First-principles data

compound, symmetry, functional, remark, result
F-43m BeTe(100) on P43212 ZnP2(001), -, r2SCAN+rVV10, -, work of interfacial separation 0.610 J m-2; d_min (film–substrate) 2.08 angstrom; interface dipole potential step ΔV 1.11 eV
Co₃Be in contact with a-ZrO₂, -, DFT (r2SCAN), a learned potential made the glass, work function of the separated electrode 4.29 eV; ideal work of separation with unrelaxed surfaces 2.48 J m-2
"In₀.₄₃₇₅Ga₀.₅₆₂₅As/In₀.₆₈₇₅Ga₀.₃₁₂₅As₀.₄₃₇₅P₀.₅₆₂₅ heterostructure, (110) orientation, at the in-plane lattice constant of InP", -, HSE06+SOC, -, CBO (In₀.₆₈₇₅Ga₀.₃₁₂₅As₀.₄₃₇₅P₀.₅₆₂₅ − In₀.₄₃₇₅Ga₀.₅₆₂₅As) 0.161 eV; VBO (In₀.₄₃₇₅Ga₀.₅₆₂₅As − In₀.₆₈₇₅Ga₀.₃₁₂₅As₀.₄₃₇₅P₀.₅₆₂₅) 0.208 eV; computed bandgap of In₀.₄₃₇₅Ga₀.₅₆₂₅As 0.601 eV; computed bandgap of In₀.₆₈₇₅Ga₀.₃₁₂₅As₀.₄₃₇₅P₀.₅₆₂₅ 0.970 eV
"Fm-3m Pt(110) on Pm-3m TiRu(110), fit 4", -, r2SCAN+rVV10, -, work of interfacial separation 5.18 J m-2; d_min (film–substrate) 2.46 angstrom; contact potential difference Φ(Pt) − Φ(TiRu) 1.06 eV
SmSI(0001) on top of Ba₃Nb₂O₈(0001), -, r2SCAN+rVV10, -, work of interfacial separation 0.207 J m-2; d_min (film–substrate) 3.58 angstrom; interface dipole potential step ΔV 0.342 eV
Ga₂Te₅(101) on a CuGaSe₂(110) substrate, -, r2SCAN+rVV10 with HSE06 band edges, -, VBO (Ga₂Te₅ − CuGaSe₂) -0.0480 eV; CBO (Ga₂Te₅ − CuGaSe₂) 0.0833 eV
SrO-terminated cubic perovskite-structured SrTiO₃(001)–Ni(001) interface, -, r2SCAN+rVV10, -, interface distance d_int 2.29 angstrom
fluorite-structured SrF₂(111)–Na(110) interface, -, r2SCAN+rVV10, this method failed a lab check: a work of adhesion's change between two substrates, "work of separation (WoS) 0.270 J m-2; min(W_sep, 2γ_metal) 0.271 J m-2; contact angle (CA) 88.2 degrees"
WSi, P4/nmm, DFT (r2SCAN), -, enthalpy of formation -0.2 eV atom⁻¹
TaN(10-10) (P-6m2) on top of monoclinic Al₂O₃(100), -, r2SCAN+rVV10, this method failed a lab check: work of separation, work of interfacial separation 2.07 J m-2
Au₃Nb in contact with a-HfO₂, -, DFT (r2SCAN), a learned potential made the glass; this method failed a lab check: effective work function on HfO₂, gate electrode EWF 4.60 eV
"RbAu(110) on top of SnO₂(110), coincidence cell 2", -, r2SCAN+rVV10, -, work of interfacial separation 1.28 J m-2; d_min (film–substrate) 2.64 angstrom; interface dipole potential step ΔV -3.30 eV
SrMg(100) on top of NiSi(111), -, r2SCAN+rVV10, -, d_min (film–substrate) 2.47 angstrom
As₂Te₃(001) on top of CaH₂(001), -, r2SCAN+rVV10, -, work of interfacial separation 0.475 J m-2; d_min (film–substrate) 1.65 angstrom; interface dipole potential step ΔV 0.790 eV
PbSe(110) on a SrCN₂(11-20) substrate, -, r2SCAN+rVV10 with HSE06 band edges, -, VBO (PbSe − SrCN₂) 1.41 eV; CBO (PbSe − SrCN₂) -2.68 eV
PtIn₂(111) on top of hexagonal BN(0001), -, r2SCAN+rVV10 with HSE06 band edges, this method failed a lab check: a barrier's change between two metals on one substrate, electron barrier height 2.49 eV; hole barrier height 3.02 eV